Q: What does HSE06 give for interstitial O near the interface of SiO$_2$ with the ±c faces of 4H-SiC (0.6 Å into the amorphous SiO2 from interface 2, the C face, (000-1), of 4H-SiC against SiO2, bonded to 1 C + 2 Si at charge +2, bonded to 2 Si at charge -2) (remark: one site in one model; a metastable level; this method missed its lab check; includes rebonding)?
A: The Franck–Condon level for -1 → 0 above the valence band top of 4H-SiC is 0.43 eV, the E(q = 0, geometry of q = -1) − E(q = 0, relaxed geometry) is 2.69 eV and the ΔQ between the relaxed geometries of charge states 0 and -1 is 7.2 amu^½ Å.